| Compound | System | Theory | Remark | Result |
|---|---|---|---|---|
| (010)-oriented monoclinic HfO2 between two (001)-oriented TiN electrodes with O added at an areal density of 3.7 nm⁻² | Ti atom (bonded to 5 N at 2.00 to 2.19 Å and 1 F at 2.21 Å; bonded to the added F; in the electrode's outer plane) at F on O's site (2.0 Å into the monoclinic HfO2(010) from the electrode's outer plane) in a stack | r²SCAN ΔSCF | atoms' shifts narrowly missed their lab check; one small model of the interface | Ti 2p3/2 core-level binding energy referenced to EF and calibrated against one experimental peak 455.31 eV; Ti 2p XPS chemical shift from the mean line of the electrode interior in the defect-free stack 0.34 eV |
| bare (001) surface of C54-TiSi2 | surface Ti atom (bonded to 7 Si, and to O and C of the adsorbate; 0.1 Å above the adsorbate-free surface's top heavy atom) beside intact adsorbed CoCp(CO)2, surface coverage 0.64 nm⁻² | RPBE ΔSCF on r²SCAN+rVV10 geometries | its lab check passed, but had no case like this; the thin slab distorts; the surface is metastable, as it has a lower form; its calibration, in a metal, may not carry over; at best metastable, as a reacted form is lower; a bond of the surface opens | Ti 2p3/2 core-level binding energy relative to EF (calibrated against one experimental peak) 454.03 eV |
| clean TiN(100) surface | surface Ti atom (bonded to 5 N, and to O of the adsorbate; 0.1 Å below the adsorbate-free surface's top heavy atom; one of 2 alike) beside intact adsorbed tBuCOOH, surface coverage 0.86 nm⁻² | PBEsol ΔSCF on r²SCAN+rVV10 geometries | its lab check passed, but had no case like this; its calibration, in a metal, may not carry over; at best metastable, as a reacted form is lower | Ti 2p3/2 core-level binding energy relative to EF (calibrated against one experimental peak) 454.82 eV |
| hydroxylated anatase TiO2(001), with 4.7 terminal OH per nm² | surface Ti atom (bonded to 6 O; 1.5 Å below the adsorbate-free surface's top heavy atom) beside the adsorbed product of the step O-TiCl3* + H2O → O-TiCl2(OH)* + HCl (earlier: TiCl4 binds at O-H and loses Cl as HCl), coverage 0.78 per nm² | HSE06 ΔSCF on r²SCAN+rVV10 geometries | its lab check passed, but had no case like this; the real surface's full reconstruction is left out; its calibration, in a metal, may not carry over; the product may have lower forms; less sure for a transition metal in a compound | titanium 2p3/2 ionisation energy referred to the adsorbate-free surface's vacuum level after calibration against a single measured line 463.93 eV |
| (010)-oriented monoclinic ZrO2 between two (001)-oriented TiN electrodes with O added at an areal density of 5.5 nm⁻² | Ti atom (bonded to 3 O at 1.91 to 2.05 Å and 3 N at 1.97 to 2.21 Å; bonded to the added N; 0.9 Å outside the electrode's outer plane) at interstitial N (0.7 Å outside the electrode's outer plane) in a stack | r²SCAN ΔSCF | atoms' shifts narrowly missed their lab check; one small model of the interface; includes a wider rearrangement of the stack | Ti 2p3/2 core-level binding energy referenced to EF and calibrated against one experimental peak 456.30 eV; Ti 2p XPS chemical shift from the mean line of the electrode interior in the defect-free stack 1.25 eV |